Calculated properties

## glassy InGaZnO4, O atom (neighbours Ga at 1.89 Å (which has 4 O), Ga at 1.91 Å (4 O), Zn at 2.08 Å (4 O), Zn at 2.14 Å (4 O); 2.8 Å from the defect) at an O vacancy (charge 0; the missing O was bonded to 2 Ga and 1 Zn; nearest metals Ga at 1.3 Å, Zn at 1.9 Å, Ga at 2.5 Å, Ga at 3.1 Å and Zn at 3.4 Å)
DFT-r2SCAN results
remark: not checked against measurements; a learned potential made the glass; with the core hole its sign may differ
initial-state chemical shift of the O 1s binding energy from its mean in the defect-free film: 1.08 eV
initial-state ΔBE(O 1s) vs. the same atom without the defect: 0.48 eV